When Ga2BiAs in P-4m2, tetragonal is calculated with PET-MAD-S 1.6 (machine-learned potential), the volume is 27.3 Å³ per atom.

We ran r2SCAN on La2MnRh2 in Immm, orthorhombic and found that its volume is 22.4 Å³ per atom.

When Cs2Al2BiAsH2 in P3m1, trigonal (2 + 2 superlattice) is calculated with LDA, the volume is 25.6 Å³ per atom.

We ran PBEsol on Ti3MoCu2 in P4/mmm and found that its volume is 14.5 Å³ per atom.

We ran PBEsol on MgCdTe2 in P-3m1, trigonal (1 + 1 superlattice) and found that its volume is 26.7 Å³ per atom.

When CaFe2Ni3 in P6/mmm, hexagonal is calculated with SevenNet-0 (machine-learned potential), the volume is 14.4 Å³ per atom.

We ran PET-MAD-S 1.6 (machine-learned potential) on In4HgSeTe2 in P2/m, monoclinic and found that its volume is 28.2 Å³ per atom.

When V2IrRh in Cmmm, orthorhombic (1 + 1 superlattice) is calculated with PET-OMat-S (machine-learned potential), the volume is 13.8 Å³ per atom.